| Formula | Space group | Functional | Misfit strain for the best symmetry-preserving match to InP(001) [%] | Minimal coincident interface area (MCIA) with InP(001) at 2% tolerance [Å²] | Misfit strain ε on the InP(001) substrate (optimal simple match with symmetry preserved) [%] | ε<sub>misfit</sub> on InP(001) (best simple lattice match) [%] |
|---|---|---|---|---|---|---|
| Co<sub>6</sub>AlSi | P4/mmm | r2SCAN meta-GGA | 5.7 | 140 | 5.7 | 5.7 |